Calculated properties

Within DFT-PBE, ZrGa2-type TiAl₂ is found to have a longest distance from Al to its first shell of neighbours of 2.902 Å.

Within RPBE, Nb₂WMoS₈ in Pmm2 (remark: doubtful: it includes the strain energy of another functional's geometry) is found to have a formation energy of -0.82 eV per atom.

Cd₃ZnS₂Se₂ in Pm (-1.5% axial strain in the [010] direction) was studied in HSE06@PBE, where its computed band gap equals 1.39 eV.

Within DFT-r2SCAN, tetragonal SrTiO3 in I4/mcm (+2% uniaxial strain along [001], other dimensions held) is found to have a lowest optical phonon at the zone centre (negative if imaginary) of -196.9 cm⁻¹.

Within PET-OMAD-S (machine-learned potential), LiCuBr₂ in Pmn2₁ is found to have a bulk modulus of 33 GPa.

Within PET-MAD-S 1.6 (machine-learned potential), BaZrIn₆ in P4/mmm is found to have an elastic constant C44 of 32.66 GPa.

Within HSE06@PBE, HfZrO₄ in Pc ((100) biaxial strain, ε = +1.5%) is found to have a computed smallest direct gap of 5.785 eV.

Within DFT-PBE, hexagonal-diamond Ge (+0.8% axial strain in the [112̄0] direction) is found to have a lowest optical phonon at the zone centre (negative if imaginary) of 51.07 cm⁻¹.

Within DFT-PBEsol, HfTa2NbC4 in R3m is found to have a formation energy of -0.77 eV per atom.

Within PBEsol+U, Sr₂TiMoO₆ in I4/m is found to have a computed band gap of 0.00 eV.

Ge₂Au₂Te₅ in P3̄m1 was studied in rVV10, where its density equals 7.994 g/cm³, its mean distance to the nearest neighbour equals 2.955 Å, its lattice constant a equals 4.266 Å, its lattice constant c equals 15.51 Å and its mean distance from the Au site to its 6 nearest neighbours equals 2.939 Å.

Ge2HfN4 in Cc was studied in B3LYP, where its computed band gap equals 3.04 eV.

Within PBE+U, BaCo3Ru4O12 in Im-3 is found to have a volume of 10.9 Å³ per atom.

Within PET-MAD-S 1.6 (machine-learned potential), Na3Li3As2 in P3m1 is found to have a volume of 20.7 Å³ per atom.

Within DFT-r2SCAN, Pt2Mo-type VNi₂ (+2% uniaxial deformation along [100], cell otherwise fixed) (remark: without LO-TO splitting) is found to have a highest zone-center phonon of 269 cm⁻¹.

In experiments on Si (Fd-3m), the bulk modulus is 98.8 GPa (isothermal). Within CHGNet 0.3.0 (machine-learned potential), diamond cubic Si in Fd-3m is found to have a bulk modulus of 70 GPa.